Simulation summary

O1-NiO2 in P-3m1
functional: HLE16
computed maximum bandgap in the neighbourhood of the Fermi energy: 0.976 eV
computed energy separation between the highest filled and lowest empty states: 0.976 eV

AlMg₂Zn₂ in P4/mbm
functional: HSEsol
computed electronic band gap: 0.00 eV

Sb₄Se₃ in R-3m, tellurium-on-selenium substitution (site 3 of 3), 5.56% Te-doped
functional: r2SCAN+D3(BJ)
density of states within about 0.4 eV of the Fermi energy: 0.112 states/eV per atom

B₆TaTi₂ in P6/mmm, phosphorus-on-boron substitution, site fraction 1/18
functional: hybrid DFT (HSE06)
ΔE_sub: 3.67 eV

CrAuSe4 in P2/m, Mo substituting for Cr, 1 in 4
functional: DFT (PBEsol)
ΔE_sub: 0.76 eV

ScSi2NbO8 in I-4, Bi substituting for Si (site 2 of 2), 1 in 4
functional: DFT (r2SCAN)
unit cell dimension c: 10.69 Å
average distance from the impurity site to the 4 nearest atoms: 2.165 Å
lattice volume change on a per-atom basis: 9.214 %

Ni2CuAl2 in R3m, (11-20) surface, 9.3 Å film
functional: DFT (r2SCAN)
surface energy γ: 1.71 J m⁻²

Cl₆MnTlV in P312, (11-20) face, 9.5 Å thin film
functional: DFT (PBEsol)
total magnetic moment per atom: 0.78 μ_B/atom